HFeO<sub>2</sub> (#2) by DFT-PBE => energy of formation -1.1 eV per atom [expt.: HFeO2 (α, goethite, Pnma): formation enthalpy -133.6 kcal/mol]